Simulation summary

[r2SCAN] Pt2Pd3Co3 (Cmmm, No. 65): magnetic polarization J = 0.84 T, spin polarization at the Fermi level = -43 %
[r2SCAN] SnPdTi (P6_3/mmc, No. 194): real part of the relative permittivity at 633 nm = 3.8, imaginary permittivity ε″ at 633 nm = 18